## C dangling bond back-bonded to three Si atoms near the interface of SiO2 on the polar (0001) and (000-1) faces of 4H-SiC, 0.8 Å into the 4H-SiC from interface 2, the C face, (000-1), of 4H-SiC against SiO2, total charge 0, reaction: C• + H2 → C-H + H
HISS results
remark: one path at one site in one model; the products have a lower arrangement; the same calculation in HSE06 missed its lab check
backward barrier: 0.25 eV
reaction energy, ΔE: 0.00 eV

## regular silicon-oxygen bond near the interface of amorphous SiO2 on amorphous InGaZnO4, 0.1 Å into the amorphous InGaZnO4 from interface 2, total charge 0, reaction: Si-O + H2 → Si-H + H-O
RPBE results
remark: one path at one site in one model; an end point may not be fully relaxed; more than one step, with one saddle converged; the path dips below its end; the products have a lower arrangement; not checked against measurements
backward barrier: 0.60 eV

## Si dangling bond with two N and one O back bonds near the Si(001)/Si2N2O interface, 3.5 Å into the amorphous Si2N2O from interface 1, total charge +1, reaction: among the atoms of Si-H + H on an anion, a step that breaks O-H and forms H-H
HSE06 results
remark: one path at one site in one model; a more direct path may be much lower; the H2 is bound to the site; the end is hardly a minimum; not checked against measurements
backward barrier: 0.00 eV

## α-cristobalite SiO2(101) surface with 4.9 single silanols/nm², etch step (*O)SiF3 + MeOH(g) → *OH + SiF3(OCH3)(g) (MeOH breaking the last Si-O back bond; once the site has reacted with 2 HF), 1.63 nm² slab model
r²SCAN+rVV10 results
remark: this method missed its lab check on barriers; a higher saddle may lie on the way; the saddle covers only a later part of the step; the saddle covers only part of the step
transition-state energy relative to the adsorbed products: 0.85 eV

## an O vacancy near the interface of amorphous Al2O3 on β-Ga2O3(-201), 6.0 Å into the β-Ga2O3 from interface 1, total charge 0, reaction: the O vacancy + H2 → 2 H on its cations
r²SCAN+rVV10 results
remark: one path at one site in one model; not checked against measurements
backward barrier: 1.94 eV

## O vacancy near the a-HfO2/monolayer-WS2 interface, 1.1 Å into the amorphous HfO2 from interface 1, total charge +2, reaction: H in the O vacancy + H on a nearby anion → the vacancy + H2
HISS results
remark: one path at one site in one model; may include a change elsewhere in the stack; not checked against measurements
backward barrier: 1.27 eV

## amorphous InGaZnO4 surface with 6.9 OH nm⁻², etch step *In + *OH + HF(g) + HF(g) → *In-F + HF(g) + H2O(g) (HF turning OH into H2O, with a second HF as the proton's relay, with its F going to In), A = 1.16 nm² per surface cell
r²SCAN+rVV10 results
remark: not checked against measurements; a higher saddle may lie on the way; one patch of a glass that a learned potential made; the saddle covers only a later part of the step; the saddle covers only part of the step; the surface is metastable, as it has a lower form
E_TS − E_products(ads): 0.09 eV

## a-HfO2/a-In3GaZn2O8 interface with a nearby oxygen vacancy, 0.8 Å into the amorphous HfO2 from interface 1, total charge +2, reaction: H in the O vacancy + H on a nearby anion → the vacancy + H2
r²SCAN results
remark: one path at one site in one model; not checked against measurements
backward barrier: 1.11 eV

## near-interface Si dangling bond with one Ge and two Si back-bonds under HfO2/SiO2 on Si-strained Si0.75Ge0.25(001), 0.4 Å into the Si0.75Ge0.25 from interface 1, the upper (001) face of Si0.75Ge0.25 against SiO2, total charge 0, reaction: Si-H → bare Si + H in a nearby bond
HSE06 results
remark: one path at one site in one model; the products have a lower arrangement; this method missed its lab check
backward barrier: 0.64 eV
reaction energy, ΔE: 1.90 eV

## otherwise H-covered Si(001)-2×1, reaction Ge2H6(g) → GeH3* + GeH3* (dissociative adsorption; GeH3 goes to the Si atom and GeH3 to the C atom) at the two atoms of one dimer (bare Si and bare C), 2.36 nm² cell
HSE06-D3(BJ)//r²SCAN+rVV10 results
remark: r2SCAN+rVV10 missed its lab check on barriers; other bonds change too; the product isn't quite the equation's
reverse activation barrier E_a(rev): 1.18 eV

## N-Si2 dangling bond near the polar GaN/Si3N4 interfaces, 5.5 Å into the amorphous Si3N4 from interface 1, the Ga face, (0001), of GaN against Si3N4, total charge 0, reaction: N• + H2 → N-H + H
LC-ωPBE results
remark: one path at one site in one model; an end point may not be fully relaxed; more than one step, with one saddle converged; the path dips below its end; not checked against measurements
backward barrier: 1.25 eV

## H-covered Si(001)-2×1 with unrebonded SB steps, reaction H* + H* → H2(g) (recombinative desorption) at two neighbouring atoms of a step's edge (Si-H and Si-H), lateral cell area of 4.73 nm²
r²SCAN+rVV10 results
remark: this method missed its lab check on barriers; a spin crossing wasn't calculated; its electronic state is in doubt
barrier for the back reaction of the adsorbed products: 0.17 eV

## surface-chlorinated rutile-type TiO2(110) with Cl areal densities of 2.6 nm⁻² (terminal) and 2.6 nm⁻² (bridging), etch step *TiCl2 + *O + HF(g) + H2O(g) → *TiCl2-F + *O-H + H2O(g) (HF splitting its H-F bond over TiCl2 and O, with H2O as the proton's relay), site containing one Ti center with initial ligands O (1.83, 1.84, 1.96, 2.01 Å) and Cl (2.47, 2.50 Å), 1.15 nm² slab cell
RPBE//r²SCAN+rVV10 results
remark: not checked against measurements; a barrierless path may exist; a higher saddle may lie on the way; includes the strain of a crowded layer; other bonds change too; sensitive to the slab's thickness; the barrier may be largely the molecule's release from another site; the product isn't quite the equation's; the saddle covers only a later part of the step; the saddle covers only part of the step
E_TS − E_products(ads): 0.26 eV

## regular aluminum-oxygen bond near the interface of amorphous Al2O3 on amorphous In3GaZn2O8, 2.8 Å into the amorphous Al2O3 from interface 2, total charge 0, reaction: Al-O + H2 → Al-H + H-O
r²SCAN+rVV10 results
remark: one path at one site in one model; the products have a lower arrangement; not checked against measurements
backward barrier: 0.06 eV
reaction energy, ΔE: 0.56 eV

## amorphous Al2O3 surface with 7.2 OH nm⁻², etch step *Al + *OH + HBr(g) → *Al-Br + H2O(g) (HBr turning OH into H2O), A = 1.11 nm² per surface cell
ωB97M-V//r²SCAN+rVV10 results
remark: not checked against measurements; a higher saddle may lie on the way; a lower path may exist; one patch of a glass that a learned potential made; other bonds change too; the saddle covers only a later part of the step; the saddle covers only part of the step; the surface is metastable, as it has a lower form
E_TS − E_products(ads): 0.12 eV

## AlN(0001) with 3 OH + 1 H2O per four top-layer Al atoms, one on each, etch step *Al + *OH + HF(g) + HF(g) → *Al-F + HF(g) + H2O(g) (HF turning OH into H2O, with a second HF as the proton's relay), 1.00 nm² slab model
rev-vdW-DF2//r²SCAN+rVV10 results
remark: not checked against measurements; a higher saddle may lie on the way; other bonds change too; the polar slab has an unscreened field; the saddle covers only a later part of the step; the saddle covers only part of the step; the surface is metastable, as it has a lower form
transition-state energy relative to the adsorbed products: 0.70 eV

## SiO2 on (110)-oriented Si, Si dangling bond (backed by three Si, a centre of the Pb family) near the interface, 0.9 Å into the Si from interface 1, total charge 0, reaction: Si• + NH3 → Si-NH2 + H
RPBE results
remark: one path at one site in one model; the released atom ends up bonded, not free; an end point may not be fully relaxed; more than one step, with one saddle converged; not checked against measurements
backward barrier: 0.44 eV

## near-interface V_O in a HfO2/SiO2/Si(001) heterostructure, 0.7 Å into the amorphous SiO2 from interface 1, the upper (001) face of Si against SiO2, total charge 0, reaction: Si-Si + HF → Si-F + H-Si
HISS results
remark: one path at one site in one model; an end point may not be fully relaxed; not checked against measurements
backward barrier: 3.13 eV

## AsGaIn≡As• centre near the interface of Al2O3 on As-terminated In0.5Ga0.5As(001), 1.4 Å into the In0.5Ga0.5As from interface 2, the lower As-terminated (001) face of In0.5Ga0.5As against Al2O3, total charge +1, reaction: As-H + H in a bond of the channel → bare As + H2
r²SCAN results
remark: one path at one site in one model; the bonds that change differ from those named; more than one step, with one saddle converged; the products have a lower arrangement; not checked against measurements
backward barrier: 0.91 eV

## a Ge dangling bond (backed by three O) near the interface of GeO2 on Ge(001), 3.7 Å into the amorphous GeO2 from interface 2, total charge 0, reaction: Ge• + NH3 → Ge-NH2 + H
RPBE results
remark: one path at one site in one model; the bonds that change differ from those named; an end point may not be fully relaxed; the end is hardly a minimum; the products have a lower arrangement; no saddle lies above both ends; not checked against measurements
backward barrier: 0.00 eV

## otherwise clean Si(001)-2×1, with one P atom in the nearest like top site that isn't bonded to the site, reaction SiH2Cl* → SiH2* + Cl* (decomposition of an adsorbed fragment; the group's Cl moves to a surface Si atom that is three or more bonds from its site, and its Si atom bonds to a surface Si atom that is two bonds from its site) at the two atoms of one dimer (Si-SiH2Cl and Si-Cl), 2.36 nm² cell
r²SCAN+rVV10 results
remark: this method missed its lab check on barriers; a state with two lone dangling bonds may have a lower, spin-polarized form; its electronic state is in doubt
reverse activation barrier E_a(rev): 1.28 eV

## N dangling bond (backed by three Ga) near the interface of Si3N4 on the polar faces of Al0.25Ga0.75N, 0.9 Å into the Al0.25Ga0.75N from interface 2, the N face, (000-1), of Al0.25Ga0.75N against Si3N4, total charge 0, reaction: N• + H2 → N-H + H
LC-ωPBE results
remark: one path at one site in one model; the released atom ends up bonded, not free; not checked against measurements
backward barrier: 1.21 eV

## near-interface N vacancy in SiO2/GaN(1-100), 0.5 Å into the GaN from interface 1, total charge +1, reaction: the N vacancy + H2 → 2 H on its cations
HSE06 results
remark: one path at one site in one model; may include a change elsewhere in the stack; not checked against measurements
backward barrier: 1.56 eV

## Si4O5N2 on (001)-oriented Si, Si dangling bond (backed by three Si, a centre of the Pb family) near the interface, 0.9 Å into the Si from interface 1, total charge 0, reaction: Si• + H2 → Si-H + H
HSE06 results
remark: one path at one site in one model; the released atom ends up bonded, not free; this method missed its lab check
backward barrier: 0.35 eV

## otherwise Cl-covered Ge(001)-2×1, reaction BH3(g) → BH2* + H* (dissociative adsorption) at the two atoms of one dimer (bare Ge and bare Ge), 2.56 nm² cell
rev-vdW-DF2//r²SCAN+rVV10 results
remark: r2SCAN+rVV10 missed its lab check on barriers; other bonds change too
reverse activation barrier E_a(rev): 0.36 eV

## an N dangling bond (backed by two Si) near the interface of nitrided SiO2 on Si0.75Ge0.25(110) strained to Si, 0.3 Å into the amorphous SiO2 from interface 2, total charge 0, reaction: N• + H2 → N-H + H
RPBE results
remark: one path at one site in one model; the released atom ends up bonded, not free; not checked against measurements
backward barrier: 1.70 eV

## clean InAs(111)B-2×2, reaction H2S(g) → SH* + H* (dissociative adsorption) at two atoms of one trimer (bare As and bare As), 1.92 nm² cell
HSE06-D3(BJ)//r²SCAN+rVV10 results
remark: r2SCAN+rVV10 missed its lab check on barriers; other bonds change too
reverse activation barrier E_a(rev): 0.29 eV

## a Ge dangling bond (backed by three Ge) near the interface of Al2O3 on Ge(001), 0.7 Å into the Ge from interface 1, the upper (001) face of Ge against Al2O3, total charge +1, reaction: among the atoms of Ge-H + H in a bond of the channel, a step that breaks Ge-Ge, Ge-H, Ge-O and Ge-H and forms Ge-Ge, Ge-O and O-H
r²SCAN results
remark: one path at one site in one model; a more direct path may be much lower; more than one step, with one saddle converged; not checked against measurements
backward barrier: 1.73 eV

## regular indium-oxygen bond near the interface of amorphous Al2O3 on amorphous InGaZnO4, 3.3 Å into the amorphous InGaZnO4 from interface 2, total charge 0, reaction: In-O + HF → In-F + H-O
HISS results
remark: one path at one site in one model; a higher saddle may be missing; more than one step, with one saddle converged; no saddle lies above both ends; not checked against measurements
backward barrier: 0.84 eV

## threefold-coordinated Si atom bonded to two Si and one O, close to the HfO2/Si(001) interface, 0.6 Å into the Si from interface 2, the lower (001) face of Si against HfO2, total charge +1, reaction: Si-H + H on an anion → bare Si + H2
HSE06 results
remark: one path at one site in one model; this method missed its lab check
backward barrier: 0.08 eV

## a-Al2O3/a-InGaZn4O7 interface with a nearby oxygen vacancy, 2.1 Å into the amorphous Al2O3 from interface 2, total charge +2, reaction: H in the O vacancy + H on a nearby anion → the vacancy + H2
HISS results
remark: one path at one site in one model; the products have a lower arrangement; not checked against measurements
backward barrier: 0.35 eV
reaction energy, ΔE: 1.02 eV

## (001)-oriented silicon with an otherwise bare 2×1 surface and rebonded SB step edges, reaction CH3* + H* → CH4(g) (recombinative desorption) at the two atoms of the upper terrace's last dimer (Ge-CH3 and Ge-H), lateral cell area of 4.73 nm²
RPBE//r²SCAN+rVV10 results
remark: r2SCAN+rVV10 missed its lab check on barriers; a higher saddle may lie on the way; a structure isn't fully relaxed; other bonds change too; the steps were kept buckled, though a level form with spins is lower in some methods; the surface rearranged as it relaxed
barrier for the back reaction of the adsorbed products: 1.63 eV